First-principles data

cubic BaSrHfTiO₆ [F4̄3m, no. 216], at 5 GPa by PBEsol → calculated Eg 2.50 eV